Mn₃Fe₂Si₃ (P6₃/mcm, hexagonal), Bi-on-Si substitution, with 16.7% bismuth by WC → density of states within about 0.4 eV of the Fermi level 0.729 states/eV per atom, spin polarisation near the Fermi level -35.93 %, net spin moment of the cell 23.79 μB, largest spin moment on one atom 3.405 μB
C15 TiCo2 (Fd-3m), Ga substituting for Co, 6.25% Ga by HSE03 → density of states within about 0.4 eV of the Fermi level 0.949 states/eV per atom
V4SbSe8 (I-4m2), neutral V-on-Se antisite (7-fold site), 26-atom cell by HSE06 (remark: doubtful: a label or description may not fit the structure that was computed) → density of states within about 0.4 eV of the Fermi level 0.199 states/eV per atom, spin polarisation near the Fermi level 18.42 %, net spin moment of the cell 14.65 μB, largest spin moment on one atom 1.876 μB
Ta₃Co (Pm-3n, cubic), Au-on-Co substitution, 1 out of 8 by optB88-vdW → density of states within about 0.4 eV of the Fermi level 0.872 states/eV per atom
Sr₂PtNSb (P4/mmm, tetragonal), In-on-Sb substitution, 1 out of 6 by r2SCAN-L → density of states within about 0.4 eV of the Fermi level 0.327 states/eV per atom
CrNi₃ (P6₃/mmc, hexagonal), neutral antisite Ni on the Cr sublattice, calculated in a cell of 24 atoms by HSE06 → density of states within about 0.4 eV of the Fermi level 0.400 states/eV per atom, spin polarisation near the Fermi level -24.59 %, net spin moment of the cell 8.603 μB, largest spin moment on one atom 3.601 μB
full-Heusler HfNi₂Sn, Sc-on-Hf substitution, 1 out of 8 by HSE12 → density of states within about 0.4 eV of the Fermi level 0.286 states/eV per atom
HfZr₂CN₂ (I4/mmm, tetragonal) by PBEsol → density of states within about 0.4 eV of the Fermi level 0.257 states/eV per atom
Pd₂In (Pnma, orthorhombic), Pt-on-Pd substitution (site 1 of 2), 1 out of 16 by optPBE-vdW → density of states within about 0.4 eV of the Fermi level 0.384 states/eV per atom
MgLaNi₂Si₂ (P-3m1, trigonal), neutral La vacancy, calculated in a cell of 24 atoms by r2SCAN → density of states within about 0.4 eV of the Fermi level 0.534 states/eV per atom
Au₅Sn (R32, rhombohedral) by optB86b-vdW → density of states within about 0.4 eV of the Fermi level 0.284 states/eV per atom
HfGaAl₂ (I4/mmm, tetragonal), Zn-on-Al substitution, 1 out of 18 by HSE12s → density of states within about 0.4 eV of the Fermi level 0.271 states/eV per atom
K2NiF4-type Sr₂RuO₄, K-on-Sr substitution, 1 out of 10 by PBEsol → density of states within about 0.4 eV of the Fermi level 0.472 states/eV per atom
RuNi₆Cu (P4/mmm, tetragonal), neutral antisite Cu on the Ru sublattice, calculated in a cell of 32 atoms by PBEsol → density of states within about 0.4 eV of the Fermi level 1.518 states/eV per atom, spin polarisation near the Fermi level -17.00 %, largest spin moment on one atom 0.413 μB
CoRhCu₂Al₄ (Cmm2, orthorhombic) by LDA → density of states within about 0.4 eV of the Fermi level 0.140 states/eV per atom
Ta₁₂SnAu₃ (Fm-3, cubic) by r2SCAN → density of states within about 0.4 eV of the Fermi level 0.846 states/eV per atom, energy of mixing from Ta3Sn and Ta3Au in the Pm-3n structure 0.420 meV/atom